Calculated properties

formula	case	method	result
gaseous SiCl3N(C(CH3)(NCH(CH3)2))(CH(CH3)2)	-	PBE0-D3(BJ)	Si–N distance 1.80 Å; shortest Si–Cl bond 2.070 Å; r_max(Si–Cl) 2.13 Å
second intermediate in the aqueous cleavage of the Si-N bond of Si(NHSiH3)F2-NHSiH3 (a cluster model of silicon nitride) by water	3 further explicit waters, in pure water, associative path; at this point: adduct	B3LYP-D4/C-PCM	d(Si–N) for the bond to the leaving group 1.729 Å; interatomic distance between Si and O in the new bond 1.712 Å; new bond–leaving group bond angle 119 degrees
intermediate state in Si-N bond cleavage by HF2⁻(aq) in SiCN represented by the cluster Si(CH2SiH3)(OH)2-NHSiH3	3 further explicit waters, etchant at 1 mol/L, associative path; at this point: adduct	B3LYP-D4/C-PCM	d(Si–N) for the bond to the leaving group 2.015 Å; interatomic distance between Si and F in the new bond 1.723 Å; new bond–leaving group bond angle 174 degrees
fourth intermediate in the aqueous cleavage of the Si-N bond of Si(NH2)2F-NHSiH3 (a cluster model of silicon nitride) by acetic acid	3 further explicit waters, etchant at 1 mol/L, associative path; at this point: adduct	B3LYP-D4/C-PCM	d(Si–N) for the bond to the leaving group 1.803 Å
2nd Si-N scission intermediate (Si nitride model cluster: Si(OH)3-NH2, etching species: OH⁻, solvent: water)	4 further explicit waters, etchant at 1 mol/L, associative path; at this point: adduct	B3LYP-D4/C-PCM	d(Si–N) for the bond to the leaving group 2.002 Å
fifth intermediate in the aqueous cleavage of the Si-N bond of Si(NH2)2(OH)-NHSiH3 (a cluster model of silicon nitride) by water (helped by acetic acid)	3 further explicit waters, etchant at 1 mol/L, associative path; at this point: adduct	B3LYP-D4/C-PCM	d(Si–N) for the bond to the leaving group 1.794 Å
transition state of the gas-phase ligand exchange Ru(Me-amd)2(CO)2 + Si2H6 → RuH(Me-amd)(CO)2 + CH3NC(CH3)N(CH3)SiH2SiH3	singlet path, step 2 of 2; Me-amd: N,N'-dimethylacetamidinate	ωB97X-D3(BJ)	Si-N internuclear distance for the bond formed in going from reactants to products 1.96 Å; Mayer bond order of the Si–N bond formed in the reaction 0.58
fifth intermediate in the aqueous cleavage of the Si-N bond of Si(NH2)F2-N(SiH3)2 (a cluster model of silicon nitride) by HF2⁻	3 further explicit waters, etchant at 1 mol/L, associative path; at this point: adduct	B3LYP-D4/C-PCM	d(Si–N) for the bond to the leaving group 1.967 Å; interatomic distance between Si and O in the new bond 1.724 Å; new bond–leaving group bond angle 94 degrees
the second transition state in the aqueous cleavage of the Si-N bond of SiF-NH at a corner of the cage Si4(NH)6, whose other corners bear H (a cluster model of silicon nitride) by HF2⁻	3 further explicit waters, etchant at 1 mol/L, associative path; at this point: Si-N breaks	B3LYP-D4/C-PCM	d(Si–N) for the bond to the leaving group 2.515 Å; magnitude of the imaginary vibrational frequency 159 cm⁻¹
the transition state of the gas-phase reaction Si(CH3)2(N(CH3)2)2 + C6H5OH → Si(CH3)2(OC6H5)(N(CH3)2) + HN(CH3)2	singlet path; second reactant: a molecular model of a phenolic hydroxyl; surface modeled: an oxidised carbon mask, or a resist	ωB97X-D3(BJ)	length of the breaking Si–N bond 1.91 Å; MBO(Si–N) for the breaking bond 0.72; length of the breaking H–O bond 1.60 Å; MBO(H–O) for the breaking bond 0.16; d(Si–O) of the forming bond 2.42 Å; Mayer bond order of the forming Si-O bond 0.25
fifth intermediate in the aqueous cleavage of the Si-N bond of Si(NHSiH3)3-NH2 (a cluster model of silicon nitride) by HF with H3PO4	3 further explicit waters, etchant at 1 mol/L, its parts already together, associative path; at this point: adduct	B3LYP-D4/C-PCM	d(Si–N) for the bond to the leaving group 1.991 Å; interatomic distance between Si and F in the new bond 1.742 Å; new bond–leaving group bond angle 179 degrees
reactant complex of the gas-phase reaction Si(CH3)3(NHSi(CH3)3) + cyclo[OSiH2OSiH2] → Si(CH3)3(NHSiH2OSiH2OSi(CH3)3)	singlet; second reactant: a molecular model of a siloxane ring of two Si; surface modeled: silica	ωB97X-D3(BJ)	Si-N internuclear distance for the bond formed in going from reactants to products 2.20 Å; Mayer bond order of the Si–N bond formed in the reaction 0.42